[LAK] 4H-Ge(0001) (P63/mmc), 20.0 Å layer with hydrogen surface passivation: ionization energy = 4.46 eV
[LDA] orthorhombic ZnSiN2(010), 9.4 Å slab: electron affinity = 3.52 eV
[optB88-vdW] HfTiCSi (Pmc21), substitutional S on the C site, 1-in-8 replacement: density of states within about 0.4 eV of the Fermi level = 0.399 states/eV per atom
[PBE] Sc2AlN3 (Immm), substitutional Ti on the Sc site, 1-in-10 replacement: lattice constant a = 3.068 Å, lattice constant b = 4.438 Å, lattice constant c = 9.198 Å, mean distance from the doped site to its 6 nearest neighbours = 2.146 Å, change in volume per atom = -1.575 %
[PBE] V2CB, film with its surfaces parallel to the (110) planes, parent-cubic {100} orientation, thickness of about 8 Å, with replacement of the outermost vanadium by chromium (remark: doubtful): largest spin moment on one atom = 0.216 μB
[PBE+D3(BJ)] 3R-NbSe2 (R3m), 2D form, 2-layer stack: density of states within about 0.2 eV of the Fermi level = 0.870 states/eV per atom
[PBE] Na3SbSeS3 (R3m), substitutional Mo on the Sb site, 1-in-4 replacement: substitution energy = -0.55 eV
[PBE] Co2NiSi6 (Immm), (100) surface, 3.8 Å film: mean distance to the nearest neighbour = 2.303 Å, distance between the film's outermost nuclei = 2.130 Å, shortest distance between two atoms = 2.294 Å
[PBE0@PBE] SnSiO4(010) (Cmmm), 15.9 Å slab: computed smallest direct gap = 4.353 eV
[HSE06@PBE] 3R-MoS2, 2D form, 2-layer stack: computed smallest direct gap = 2.144 eV
[MACE-MPA-0 (machine-learned potential)] InAlSb2(11-20) (R3m), 4.5 Å slab: surface energy = 0.38 J/m²
[PBE+D3(BJ)] In3GaS4 (Cm), 2D form, 2-layer stack: cleavage energy = 0.30 J/m²